Simulation summary

G0W0@ωB97X-D3(BJ)//ωB97X-D3(BJ) gives gaseous HfCp2Cl (name: chlorobis(cyclopentadienyl)hafnium) (remark: not checked against measurements) a binding energy of the occupied level numbered 7 from the HOMO, degenerate sets counted once of 11.5 eV, a binding energy of the occupied level numbered 8 from the HOMO, degenerate sets counted once of 13.2 eV, a binding energy of the occupied level numbered 9 from the HOMO, degenerate sets counted once of 13.3 eV, a binding energy of the occupied level numbered 10 from the HOMO, degenerate sets counted once of 14.0 eV, a binding energy of the occupied level numbered 11 from the HOMO, degenerate sets counted once of 14.1 eV and a binding energy of the occupied level numbered 12 from the HOMO, degenerate sets counted once of 17.7 eV.
HSE predicts that an Ir-on-Si substitution (IrSi) in tetragonal O4SiZr (I41/amd) (remark: spin-orbit coupling matters here, and is left out; less sure for a partly filled d or f shell; an unsure finite-size correction; the host's gap may be too narrow) has a trap level Et − Ev (4-/5-) of 5.71 eV and a trap depth Ec − Et (4-/5-) of 0.75 eV.
LAK with a full core hole on r2SCAN geometries predicts that an O atom (neighbours Ga at 1.82 Å (which has 4 O), Zn at 2.00 Å (4 O), In at 2.18 Å (6 O)) in amorphous In-Ga-Zn oxide (In:Ga:Zn = 1:4:1) (defect-free, quenched sample 5, 1 eV broadening, energy scale calibrated to ZnO's measured peak) (remark: such values missed their lab check; a learned potential made the glass) has an O K-edge onset energy (σ = 0.25 Mb) of 531.96 eV, an E_centroid (O K-edge XAS, 528–548 eV) of 538.52 eV, an O K-edge XAS peak position (1st of 3 peaks) of 534.3 eV, an O K-edge absorption peak energy (2nd of 3 peaks) of 538.0 eV and an energy of the 3rd of 3 absorption maxima at the oxygen K edge of 544.8 eV.
r2SCAN-D4//ωB97X-D3(BJ) predicts that the gas-phase addition of HCOOH to WOCl4 to form W(HCOO)(OH)Cl4 (remark: not checked against measurements) has a Δ‡H at 298 K (singlet PES, referenced to separated reactants) of 30.1 kJ mol⁻¹.
binary-encounter-Bethe (BEB) theory on G0W0 levels//ωB97X-D3(BJ) predicts that gaseous [AlBr3]2 (name: aluminium tribromide dimer) (remark: this method missed its lab check) has a maximum total electron ionization cross section σ_max of 29.5 Å².
r²SCAN gives amorphous W50Si20N30 with one W atom replaced by Na (mean of the per-site values) (remark: not checked against measurements; a learned potential made the glass; some hops differ from the host atom's; only 2 sites gave a value; sites were chosen for an easy hop of the host's atom) a vacancy binding energy, Eb, with a neighbouring W vacancy (positive if attractive) of 0.51 eV.
PBEsol on r2SCAN geometries predicts that Zr diffusing by the vacancy mechanism in trigonal Ni-Al compound Ni2Al3 (P-3m1) (substitutional on the Al site, paired with V_Al) (remark: the same calculation in r2SCAN missed its lab check; an upper bound) has a diffusion activation energy at constant vacancy concentration of 0.41 eV.
LAK on r2SCAN geometries predicts that a Zn atom (bonded to 4 O; 3.23 Å from the defect) at interstitial H (charge +1; as a hydroxyl; nearest metals Zn at 2.5 Å, Zn at 2.5 Å, Zn at 2.6 Å, Zn at 2.8 Å and Zn at 2.9 Å) in non-crystalline Ga-Zn oxide of metal composition Ga:Zn = 1:5 (remark: such values missed their lab check; a learned potential made the glass; includes a lasting rearrangement of the glass) has a ⁶⁷Zn quadrupole coupling constant (C_Q) of -14.9 MHz.